r2SCAN+rVV10 run on methylated a-SiO2 slab modeling SiOCH, bearing 2.8 Si-CH3 groups and 1.4 OH groups per nm², full inhibitor layer of 1,3-diisopropylimidazol-2-ylidene (bound by IiPr + H* → C9H17N2*), 1.45 nm² supercell, coverage of 0.7 molecules/nm² (remark: one more molecule would fit; one patch of a glass that a learned potential made; the slab may have a lower form) finished: highest occupied level of the slab (relative to vacuum) = -5.28 eV, lowest unoccupied level of the slab (relative to vacuum) = -0.88 eV